Within RPBE//rev-vdW-DF2, the reaction Ir(acac)3(g) + 3/4 B2H6(g) → Ir(s) + 3/2 BH2OC(CH3)(CHC(CH3)(O))(g) + 3 C2H4(g) + 3/2 CO2(g) (acac: acetylacetonate) (remark: this method missed its lab check, putting depositions too far uphill) is found to have a ZPE-uncorrected reaction energy (electronic energies only) of -1.49 eV, a Gibbs reaction energy at 200 °C, all gases at 1 bar each of -5.00 eV, a Gibbs reaction energy at 300 °C, all gases at 1 bar each of -5.68 eV and a Gibbs reaction energy at 400 °C, all gases at 1 bar each of -6.35 eV. the reaction Ni(iPr-dad)2(g) + 10 CH3CH2OH(g) → Ni(s) + 10 CH2CHOH(g) + 4 HCN(g) + 12 CH4(g) (iPr-dad: 1,4-diisopropyl-1,4-diazabutadiene) was studied in rev-vdW-DF2 (remark: this method missed its lab check, putting depositions too far uphill), where its ZPE-uncorrected reaction energy (electronic energies only) equals 9.93 eV, its Gibbs reaction energy at 200 °C, all gases at 1 bar each equals -2.67 eV, its Gibbs reaction energy at 300 °C, all gases at 1 bar each equals -4.94 eV and its Gibbs reaction energy at 400 °C, all gases at 1 bar each equals -7.20 eV. Within rev-vdW-DF2, the reaction MoBr4(g) + 4 SiH2I2(g) → MoSi2(s) + 2 SiBr2(g) + 8 HI(g) (remark: this method missed its lab check, putting depositions too far uphill) is found to have a ZPE-uncorrected reaction energy (electronic energies only) of 3.91 eV, a Gibbs reaction energy at 200 °C, all gases at 1 bar each of 0.58 eV, a Gibbs reaction energy at 300 °C, all gases at 1 bar each of -0.02 eV and a Gibbs reaction energy at 400 °C, all gases at 1 bar each of -0.63 eV. Within rev-vdW-DF2, the reaction Co(EtCp)2(g) + 2 SiCl4(g) + 9 H2(g) → CoSi2(s) + 7 C2H4(g) + 8 HCl(g) (remark: this method missed its lab check, putting depositions too far uphill) is found to have a ZPE-uncorrected reaction energy (electronic energies only) of 6.46 eV, a Gibbs reaction energy at 200 °C, all gases at 1 bar each of 3.75 eV, a Gibbs reaction energy at 300 °C, all gases at 1 bar each of 3.08 eV and a Gibbs reaction energy at 400 °C, all gases at 1 bar each of 2.44 eV.